Computed values

crystal & symmetry & functional & Drude plasma energy ħΩ_p [eV] & vF,rms [×10⁵ m/s] & λ × ρ0 [×10⁻¹⁶ Ω m²] & lowest plasma frequency ωp [eV] & largest intraband plasma frequency [eV] & product of bulk resistivity and mean free path (ρ0λ) along the optimal axis [×10⁻¹⁶ Ω m²] \\
\hline
Cd1 Dy2 Pd2 & P4/mbm & DFT (r2SCAN) & 3.95 & 4.36 & 15.5 & 3.45 & 4.17 & 15.1 \\
Ni1 Sn6 Tm2 & Cmmm & DFT (r2SCAN) & 4.60 & 7.93 & 19.3 & 2.75 & 5.58 & 13.3 \\
Ag1 Sb5 & Cmmm & r2SCAN+rVV10 & 7.63 & 12.7 & 11.6 & 7.40 & 7.88 & 10.9 \\
Ca6 Mn8 O21 Sr2 & P1 & r2SCAN+U & 1.65 & 3.59 & 68.3 & 1.17 & 2.33 & 36.3 \\